Simulation summary

CsInBr$_{3}$(0 1 0) [P-1], 22.5 Å thick film; HISS; theoretical E$_{gap}$ 4.07 eV
TaV$_{2}$N(0 0 1) [C2/m], 8.4 Å thick film; LDA; theoretical E$_{gap}$ 0.00 eV